Calculated properties

Calculations on Al₃PtTa₂ (P6₃/mmc) with r²SCAN yield a volume per atom of 15 A^3/atom.
With r²SCAN, we obtain for Chevrel-phase Mo₆YSe₈ a number of 4d electrons per yttrium atom in filled states of 1.7, a number of 4d electrons per molybdenum atom in filled states of 5.2, a normalized first moment of the occupied Mo 4d projected density of states about E_F of -2.46 eV, a number of 4p electrons per selenium atom in filled states of 4.4 and a normalized first moment of the occupied Se 4p projected density of states about E_F of -3.58 eV.
Calculations on Cu₂SbTe₂ (P6₃/mmc) with r²SCAN+rVV10 yield a ΔH_f of -0.1 eV per atom.
Calculations on Hf8RhPd3 (P4/mmm) with r²SCAN yield a wavelength at the reflectance minimum of 420 nm and a R at the reflectance dip of 51 %.
Calculations on MnK₄O₄ (P1̄) with r²SCAN+U yield a net magnetic moment μ of 0.3 Bohr magnetons per atom.
Calculations on Ni5Ga2Sb (I4/mmm) with r²SCAN yield a number of 5s electrons per antimony atom in filled states of 1.6, a normalized first moment of the occupied Sb 5s projected density of states about E_F of -10.89 eV, a number of 5p electrons per antimony atom in filled states of 3.5 and a normalized first moment of the occupied Sb 5p projected density of states about E_F of -5.23 eV.
Calculations on CaNaB₅O₉ (P2₁/c) with r²SCAN yield an E above hull of 2 meV atom⁻¹, an E_coh per atom of 6.45 eV per atom and a ρ of 2.64 g/cc. Experiment gives it a density of 2.601 g/cm³ (calculated from X-ray cell).
Calculations on Ti₃LiNaO₇ (Fmmm) with r²SCAN yield an average QTAIM atomic volume of Na of 9.1 Å^3, an average QTAIM atomic volume of Li of 3.3 Å^3, an average QTAIM atomic volume of Ti of 6.8 Å^3 and an average QTAIM atomic volume of O of 14.2 Å^3.